We ran DFT-r2SCAN on orthorhombic Pd$_{14}$CuSi in No. 38 and found that its mean Bader effective charge Q$_B$ of Pd is -0.09 e, its mean Bader effective charge Q$_B$ of Cu is 0.31 e and its mean Bader effective charge Q$_B$ of Si is 0.92 e.
We ran r²SCAN+U on triclinic Li$_6$FeV$_3$(PO$_4$)$_6$ in No. 1 and found that its heat of formation is -2.54 eV atom⁻¹.
When tetragonal Rb$_2$TlTaSe$_4$ in No. 121 is calculated with r²SCAN+rVV10, the volume per atom is 33.2 A^3/atom.
When monoclinic Ca$_4$Pd$_2$Zn$_3$ in No. 12 is calculated with DFT-r2SCAN, the unscreened plasma frequency is 3.62 eV, the root-mean-square Fermi velocity is 4.84 ×10⁵ m/s, the ρ$_{0λ}$ product is 19.7 ×10⁻¹⁶ Ω m², the lowest free-carrier plasma energy is 3.08 eV, the largest intraband plasma frequency is 4.02 eV and the best-axis ρλ is 16.7 ×10⁻¹⁶ Ω m².
We ran r²SCAN shifted to the HSE06 gap on monoclinic InGa$_3$O$_6$ in No. 8 and found that its direct absorption edge (α = 1 μm⁻¹) is 3.74 eV, its calculated E$_{onset}$ − E$_g$ is 0.39 eV, its direct absorption edge (α = 10 μm⁻¹) is 4.77 eV, its direct absorption coefficient at 589 nm is 0.00 per μm and its maximum theoretical PV efficiency for a 0.5-micrometer-thick absorber (direct absorption only) is 0.5 %.
When tin-119 Mössbauer spectra of monoclinic Fr$_2$Sn$_3$Te$_5$ in No. 12 is calculated with r²SCAN+rVV10, the average Mössbauer isomer shift (IS) referenced to CaSnO$_3$ or SnO$_2$ is 3.00 mm/s.
When monoclinic YbP$_2$N$_4$ in No. 9 is calculated with DFT-r2SCAN, the shortest P–N bond length is 1.62 Å and the shortest Yb–N bond length is 2.36 Å.
When monoclinic HfPt$_8$Cu$_2$ in No. 12 is calculated with DFT-r2SCAN, the abs. cross section per particle volume (small sphere in water, 400–700 nm) is 14 μm²/μm³ and the abs. cross section per particle volume (small sphere in water, 700–1350 nm) is 2.9 μm²/μm³.
When tetragonal CaIr$_4$Si$_3$ in No. 123 is calculated with DFT-r2SCAN, the Bader volume averaged over Ca sites is 12.2 Å3, the Bader volume averaged over Ir sites is 21.1 Å3 and the Bader volume averaged over Si sites is 10.2 Å3.
When trigonal RaBiAtO$_6$ in No. 149 is calculated with DFT-r2SCAN, the calculated smallest valence-to-conduction band separation at the same k-point is 2.37 eV, the calculated electronic band gap E$_g$ with SOC included is 2.04 eV and the calculated E$_g$^dir (with SOC) is 2.19 eV.
We ran DFT-r2SCAN on monoclinic La$_3$Ir$_2$Ge$_4$ in No. 12 and found that its abs. cross section per particle volume (small sphere in water, 400–700 nm) is 15 μm²/μm³ and its abs. cross section per particle volume (small sphere in water, 700–1350 nm) is 6.3 μm²/μm³.
We ran DFT-r2SCAN on rhombohedral CuCo$_3$Pd$_2$Se$_8$ in No. 160 and found that its magnetic moment is 0.00 μB/atom.